DFT results

* ordered In0.4Ga0.6As0.2Sb0.8 (Imm2), (0 1 0) facet, 4.4-Å-thick slab: DFT-PBEsol ionization potential 4.7 eV
* AgIrMoW (Pmma), (0 0 1) facet, 9.8-Å-thick slab: r2SCAN+SOC calculated energy gap 0.0 eV
* Ni4Pd (C2/m), (1 0 0) facet, 3.6-Å-thick slab: rMS-RPBEl net spin moment 0.8 μ_B/atom
* ordered Mg0.75Zn0.25S0.75Te0.25 (Pm): DFT-PBEsol K_0 55 GPa
* MoRuCoSi3 (R3m), As substituting for Si (next to 4 Co and 6 Si), 1 in 18: BEEF-vdW N(E) within ~0.4 eV of E_F 0.371 states/eV per atom
* Ba3NiN2O (P4/mmm), neutral Ba vacancy (6-fold site), 28-atom cell: LC-ωPBE net spin magnetisation per cell 6 Bohr magnetons, maximum local spin moment 1.257 Bohr magnetons
* Sn3CuAg11Sb (Pmm2), point defect Ag_{i}^×, supercell size: 32 atoms, reference: pure elements: DFT-PBEsol formation energy E_f 1.6 eV
* CuNiLaCa (Amm2), (0 1 0) facet, 3.9-Å-thick slab: HSEsol (remark: doubtful) N(E) within ~0.2 eV of E_F 0.711 states/eV per atom
* KNa2CrO4 (I-42m), (100) surface, 5.7 Å film: DFT (r2SCAN) calculated energy gap 0.5 eV
* GdSr2O4 (Pbam): hybrid DFT (HSE06) maximum local spin moment 6.821 Bohr magnetons
* PdNi4AlP (P4/mmm), Ga substituting for Al, 1 in 4: MACE-MPA-0 (machine-learned potential) ΔE_sub 0.5 eV
* CdPb3Te4 (R-3m): hybrid DFT (HSE06) cell volume per atom 33 A^3/atom
* AgH3NBr (P2_1/m), (0 1 0) facet, 11.8-Å-thick slab: HISS electron affinity (EA) 2.1 eV
* VPt3 (Pm-3m), Sc substituting for Pt, 1 in 24: SevenNet-l3i5 (machine-learned potential) ΔE_sub -1.9 eV
* Ni2PdFe2Mn (P4/mmm), (1 1 0) facet, 3.7-Å-thick slab: BEEF-vdW (remark: doubtful: it includes the strain energy of another functional's geometry) surface energy γ 1.9 J m-2
* TaFe (Pm-3m), Nb substituting for Ta, 1 in 16: DFT-PBEsol ΔE_sub 0.2 eV